Substitutional Ir on the Sn site (Ir_Sn) in rutile SnO2 (P42/mnm) (charge +2, spin 1/2, about D2h symmetry, nucleus: Sn with 6 O at 2.05 to 2.12 Å, 3.22 Å from the atom with the most spin, mean of 2 alike) was studied in HSE06 hybrid DFT (remark: the isotropic part lacks core polarization), where its principal ¹¹⁹Sn hyperfine coupling constant of smallest magnitude equals 90.4 MHz, its A(¹¹⁹Sn) principal value (middle in magnitude) equals 93.5 MHz and its largest-magnitude principal value of the ¹¹⁹Sn hyperfine tensor equals 93.9 MHz.